Calculated properties

Compound, Case, Functional, Remark, Overall reaction energy per atom removed [eV]
F-terminated m-HfO2(-111) (18.3 F nm⁻²), "reaction Hf* + 4 F* + CH3SH(g) → Hf vacancy + HfF3(SCH3)(g) + HF(g) at a top Hf atom (originally bonded to 6 F; already out on the surface, 6.3 Å from its lattice site), in a rebuilt form of the surface, 1.31 nm² cell", ωB97M-V//r2SCAN+rVV10, "r2SCAN+rVV10 missed its lab check on which materials etch; the surface has many rebuilt forms, and lower ones may exist; the surface is metastable, as it has a lower form", 3.54